First-principles data

tetragonal niobium nickel silicide NbNiSi [P4/nmm], germanium dopant on a silicon site (Ge_{Si}), 1 in 8; r2SCAN meta-GGA; density of states within about 0.4 eV of the Fermi level 0.667 states/eV per atom
tetragonal ordered Hf0.8Zr0.2C [I4/mmm]; HSE06 hybrid DFT; density of states within about 0.4 eV of the Fermi level 0.093 states/eV per atom
tetragonal intermetallic Ag2ZnIn [I4/mmm], copper dopant on a silver site (Cu_{Ag}), 1 in 16; r2SCAN meta-GGA; density of states within about 0.4 eV of the Fermi level 0.271 states/eV per atom
TaNbCr4 [I-4m2]; DFT (PBEsol); density of states within about 0.4 eV of the Fermi level 1.091 states/eV per atom; energy of mixing from TaCr2 and NbCr2 in the Fd-3m structure -0.162 meV/atom
orthorhombic WP2, silver dopant on a tungsten site (Ag_{W}), 25% Ag; HSE12s (remark: doubtful: the average over energy may be far from the value at the Fermi level itself, and can even change the other way); density of states within about 0.4 eV of the Fermi level 0.204 states/eV per atom
Mg5CuNi2O8 [P4/mmm]; MS1 (remark: doubtful); density of states within about 0.4 eV of the Fermi level 0.067 states/eV per atom; spin polarisation near the Fermi level 76.90 %; largest spin moment on one atom 1.705 μB
Heusler MnCo2Si, sodium dopant on a silicon site (Na_{Si}), 1 in 8; DFT (PBEsol); density of states within about 0.4 eV of the Fermi level 0.412 states/eV per atom; spin polarisation near the Fermi level 71.94 %; net spin moment of the cell 37 μB; largest spin moment on one atom 2.902 μB
tetragonal YC2 [I4/mmm]; DFT-LDA; density of states within about 0.4 eV of the Fermi level 0.263 states/eV per atom